Computed values

formula, space group, case, theory, remark, result
CoPtPdCu, P4mm, "substitutional Fe impurity at the Cu site, 1 in every 8 substituted", r2SCAN+rVV10, -, density of states within about 0.4 eV of the Fermi level 0.671 states/eV per atom; spin polarisation near the Fermi level -53.07 %; net spin moment of the cell 24.66 μB; largest spin moment on one atom 3.482 μB
SrCuGe, P4/nmm, "neutral Sr-on-Cu antisite, 24-atom cell", r2SCAN+SOC, -, density of states within about 0.4 eV of the Fermi level 0.538 states/eV per atom
Rh5PtAl6, C2/m, "substitutional Pb impurity at the Al site (next to 6 Al, 2 Pt and 6 Rh), 1 in every 18 substituted", r2SCAN+SOC, -, density of states within about 0.4 eV of the Fermi level 0.282 states/eV per atom
MoSi2-type Ti2Pd, I4/mmm, "substitutional Nb impurity at the Ti site, 1 in every 18 substituted", DFT-HSE06, -, density of states within about 0.4 eV of the Fermi level 0.507 states/eV per atom
Hf4RhCu, P4/mmm, "substitutional Au impurity at the Cu site, 1 in every 4 substituted", DFT-HSE06, -, density of states within about 0.4 eV of the Fermi level 0.473 states/eV per atom
NbW3S3Se5, Pm, -, HSE12s, -, density of states within about 0.4 eV of the Fermi level 0.189 states/eV per atom
BeCu2GeSe4, I-42m, -, PBEsol+D3(BJ), -, density of states within about 0.4 eV of the Fermi level 0.197 states/eV per atom
YPd5Si, P4/mmm, "substitutional Cu impurity at the Pd site (12-fold site), 1 in every 20 substituted", DFT-HSE06, -, density of states within about 0.4 eV of the Fermi level 0.148 states/eV per atom
Ru2CoAgAl4, R-3m, "neutral Ru antisite on the Ag site, 32 atoms/cell", DFT-PBEsol, -, density of states within about 0.4 eV of the Fermi level 0.295 states/eV per atom
Y3Te2S2, P-1, -, DFT-r2SCAN, -, density of states within about 0.4 eV of the Fermi level 0.258 states/eV per atom
(0 0 1)-oriented Y2Pt surface, Pnma, slab thickness = 17.4 Å, WC, -, density of states within about 0.4 eV of the Fermi level 0.951 states/eV per atom
V3Cr5C4O4, Cm, -, DFT-r2SCAN, "doubtful: the cells may be in different spin or electronic states, so their differences needn't come from the stated change", density of states within about 0.4 eV of the Fermi level 0.365 states/eV per atom; spin polarisation near the Fermi level 5.37 %; largest spin moment on one atom 2.487 μB
Ti2CrTa3C6, C2/m, -, optPBE-vdW, -, density of states within about 0.4 eV of the Fermi level 0.353 states/eV per atom; spin polarisation near the Fermi level 8.92 %; largest spin moment on one atom 1.610 μB
CrTiHfN3, Cm, "substitutional Mn impurity at the Ti site (site 1 of 2), 1 in every 6 substituted", DFT-r2SCAN, -, density of states within about 0.4 eV of the Fermi level 0.326 states/eV per atom; spin polarisation near the Fermi level -5.77 %; net spin moment of the cell 18.42 μB; largest spin moment on one atom 3.875 μB
La3W2N6, I4/mmm, "neutral La vacancy (9-fold site), 33 atoms/cell", r2SCAN+SOC, -, density of states within about 0.4 eV of the Fermi level 0.288 states/eV per atom
Hf2NbPd9, P4/mmm, "neutral Nb antisite on the Pd site (site 2 of 4), 24 atoms/cell", TM, -, density of states within about 0.4 eV of the Fermi level 0.640 states/eV per atom
Zr3Ir2RhIn3, P-62m, -, DFT-PBEsol, "doubtful: the average over energy may be far from the value at the Fermi level itself, and can even change the other way", density of states within about 0.4 eV of the Fermi level 0.537 states/eV per atom
LaRuFeSi2, I-4m2, "substitutional Y impurity at the La site, 1 in every 5 substituted", DFT-PBEsol, -, density of states within about 0.4 eV of the Fermi level 0.731 states/eV per atom
CdI2-type ZrTe2, -, "substitutional Y impurity at the Zr site, 1 in every 9 substituted", rev-vdW-DF2, -, density of states within about 0.4 eV of the Fermi level 0.309 states/eV per atom
MgLaCuZn, F-43m, -, r2SCAN+rVV10+SOC, -, density of states within about 0.4 eV of the Fermi level 0.517 states/eV per atom
VIr2Co, P4/mmm, "neutral Ir antisite on the vanadium site, 32 atoms/cell", r2SCAN+SOC, -, density of states within about 0.4 eV of the Fermi level 0.758 states/eV per atom
Ru2NiCu, P2/m, -, DFT-PBEsol, -, density of states within about 0.4 eV of the Fermi level 1.266 states/eV per atom
ZrTaNi4Si4, Cmmm, -, DFT-HSE06, -, density of states within about 0.4 eV of the Fermi level 0.366 states/eV per atom; highest zone-centre vibration of the computed cell 531.0 cm⁻¹; energy of mixing from TaNi2Si2 and ZrNi2Si2 in the I4/mmm structure 9.321 meV/atom
C15 TiCo2, Fd-3m, "Be substituting for Co, 25% Be", DFT-PBEsol, -, density of states within about 0.4 eV of the Fermi level 1.034 states/eV per atom